Task: estimate the r²SCAN result for In2Mg2Se5 in P-3m1, #164.
Answer: modulus of elasticity in shear 15 GPa and tensile modulus 37 GPa

Q: What does r²SCAN give for CoGa4Sr in Pmma, #51?
A: The modulus of elasticity in shear is 40 GPa and the tensile modulus is 100 GPa.